According to r2SCAN, a free-standing [110] NW (diameter 1.16 nm) of Al₃Sc (Pm-3m) (36 atoms per repeat, as Al27Sc9, 300 K, current along the wire, by projection on atomic spheres) has a proportion of the total ballistic conductance G_bal on atoms with reduced coordination of 74.0 %. At the HSE06 level, iron in an interstitial position (Feᵢ) in C (Fd-3m) (remark: a lower state may be missing; less sure for a partly filled d or f shell; the host's gap may be too narrow; this method missed its lab check) shows a transition level ε(+/0) measured from the VBM of 1.50 eV, a transition level ε(+/0) measured down from the CBM of 3.80 eV, a transition level ε(0/-) measured from the VBM of 3.55 eV, a transition level ε(0/-) measured down from the CBM of 1.75 eV, a transition level ε(-/2-) measured from the VBM of 4.95 eV and a transition level ε(-/2-) measured down from the CBM of 0.35 eV.